First-principles data

| crystal | symmetry | case | theory | remark | result |
|---|---|---|---|---|---|
| AlGaMgTe3Se | P1, no. 1 | - | r2SCAN+rVV10 | - | rms displacement of Mg along the a axis at 298 K 0.127 Å; b-axis RMS displacement of Mg at 298 K 0.123 Å; u_rms of Mg along c at 298 K 0.136 Å; rms displacement of Ga along the a axis at 298 K 0.113 Å; b-axis RMS displacement of Ga at 298 K 0.115 Å; u_rms of Ga along c at 298 K 0.113 Å |
| rhombohedral perovskite AlLaO3 | - | Hf at the Al position adjacent to Hf at the Al position | hybrid DFT (HSE06) | the host may rearrange around Hf_Al–Hf_Al(-1) | complex binding energy for E_F at the CBM (energy released on pairing) 0.98 eV |
| AlCuPtPd | Pmmm, no. 47 | - | DFT (r2SCAN) | - | V_zz at the Pt nucleus -18.4 ×10²¹ V/m²; η of the EFG at Pt 0.64 |
| Ti2MnMg2S6 | C2/m, no. 12 | - | DFT (r2SCAN) | - | elastic modulus c66 47.2 GPa; elastic modulus c15 -7.3 GPa; elastic modulus c25 7.4 GPa; elastic modulus c35 -0.7 GPa |
| AuNa5O3 | C2/m, no. 12 | 197Au Mössbauer spectroscopy | DFT (r2SCAN) | - | Au Mössbauer ΔE_Q -5.91 mm/s; V_zz at the Au nucleus -55.7 ×10²¹ V/m²; η of the EFG at Au 0.09 |
| BaPdP2O8 | C2/m, no. 12 | Ba on the Pd site, at the chemical potentials of the host's decomposition phases | r2SCAN with HSE06 band edges | further charges may be stable | formation energy ΔE_f with the Fermi level at the center of the bandgap 4.76 eV |
| Cs5AuBi2 | R-3m | 197Au Mössbauer spectrum | r2SCAN+rVV10 | - | Au Mössbauer ΔE_Q -4.65 mm/s; V_zz at the Au nucleus -43.8 ×10²¹ V/m²; η of the EFG at Au 0.00 |
| chalcopyrite CdGeP2 | I-42d | Mn on Ge's site | r2SCAN with HSE06 band edges | - | (+/0) CTL above the VBM 0.24 eV; (+/0) CTL below the CBM 1.43 eV |